Ni2CoMn (space group I4/mmm), (100) slab, 3.5-Å-thick slab
functional: DFT (LDA)
work function: 4.37 eV

AlZn2MgCa (space group I-4m2)
functional: DFT-PBEsol
formation energy: -0.21 eV per atom

Pd13Fe3 (space group Amm2), substitutional Pt on the Pd site (site 3 of 7), 1-in-26 replacement
functional: PET-OMat-S (machine-learned potential)
substitution energy: -0.10 eV

D019 SnFe3 (space group P6_3/mmc), substitutional In on the Fe site, 1-in-18 replacement
functional: MACE-MPA-0 (machine-learned potential)
substitution energy: 0.91 eV

Hf4Sb2AsP (space group P-3m1), (11-20) slab, 9.5-Å-thick slab
functional: PET-OMAD-S (machine-learned potential)
surface energy: 1.55 J/m²

Ti4Zr3N7 (space group R-3m)
functional: MACE-MPA-0 (machine-learned potential)
elastic constant C44: 156.4 GPa
Poisson's ratio (Hill average): 0.274

Mo2Nb2CN3 (space group P3m1), substitutional vanadium on the Nb site (site 2 of 2), with 25% vanadium
functional: DFT-r2SCAN
lattice constant a: 2.903 Å
lattice constant c: 11.35 Å
mean distance from the doped site to its 6 nearest neighbours: 2.122 Å
change in volume per atom: -2.612 %

IrCoTa2Ge2 (space group Pmc2_1)
functional: BLYP
remark: doubtful: it includes the strain energy of another functional's geometry
energy of mixing from TaCoGe and TaIrGe in the Pnma structure: -5.302 meV/atom

AuSbS2 (space group P-1)
functional: DFT-PBEsol
remark: without LO-TO splitting
highest zone-center phonon: 391 cm⁻¹

SrHOBr (space group P6_3mc)
functional: DFT-r2SCAN
volume: 20.2 Å³ per atom

Ti5Pd3 (space group P4/mmm)
functional: N12
theoretical band gap: 0.00 eV

K4Ag2SbBi (space group Amm2)
functional: DFT-PBEsol
transverse speed of sound in a polycrystal: 1.474 km/s
elastic Debye temperature: 151.1 K

MnCu2GeS4 (space group I-42m), substitutional Hg on the Cu site, 1-in-8 replacement
functional: r2SCAN+rVV10
remark: doubtful: it includes the strain energy of another functional's geometry
substitution energy: 1.67 eV

RhK2CsO2 (space group I4/mmm)
functional: DFT-HSE06
theoretical widest gap near the Fermi level: 2.692 eV
theoretical gap between filled and empty levels: 2.692 eV
largest spin moment on one atom: 1.243 μB

Pd2CoHf6 (space group Amm2), (010) slab, 20.6-Å-thick slab
functional: HSEsol
work function: 4.33 eV

InAg3Mg2 (space group P-3m1), (11-20) slab, 7.0-Å-thick slab
functional: DFT-r2SCAN
mean distance to the nearest neighbour: 2.827 Å
distance between the film's outermost nuclei: 5.252 Å
shortest distance between two atoms: 2.773 Å

ZnMg3O4 (space group C2/c), substitutional Na on the Mg site (site 2 of 2), 1-in-12 replacement
functional: DFT-HSE06
remark: doubtful: it includes the strain energy of another functional's geometry
substitution energy: 5.02 eV

Zn3CdS2Se2 (space group R3m), neutral Se vacancy (next to 1 Cd and 3 Zn), 32-atom host supercell, chemical potentials taken from the elemental phases
functional: DFT-r2SCAN
formation energy: 3.69 eV

V4SiSe8 (space group F-43m), (001) slab, 14.9-Å-thick slab
functional: DFT-r2SCAN
remark: doubtful
work function: 4.78 eV

ZrAgKF6 (space group P312), neutral K interstitial, calculated in a cell of 27 atoms
functional: optB86b-vdW
remark: doubtful: the run may have ended in a false, metastable or unconverged electronic or spin state
theoretical widest gap near the Fermi level: 2.288 eV
theoretical gap between filled and empty levels: 0.000 eV

Ru2BaGe2 (space group Fddd), (010) slab, 10.5-Å-thick slab
functional: r2SCAN+SOC
density of states within about 0.2 eV of the Fermi level: 0.595 states/eV per atom

AuSc4Se3 (space group P2/c), neutral H interstitial defect, calculated in a cell of 32 atoms
functional: vdW-DF2
density of states within about 0.4 eV of the Fermi level: 0.585 states/eV per atom

Al3Co3Nb2TaLi3 (space group Imm2)
functional: DFT (LDA)
remark: doubtful: it includes the strain energy of another functional's geometry
energy of mixing from LiTaCoAl and LiNbCoAl in the F-43m structure: -0.335 meV/atom

Si2CGe (space group Fmm2), (100) surface, 3.5 Å film
functional: DFT-r2SCAN
theoretical band gap: 0.27 eV